Simulation summary

Calculations on Bi2MgO5 in Pbca, orthorhombic with r2SCAN meta-GGA yield an average electron effective mass of 0.47 m_e.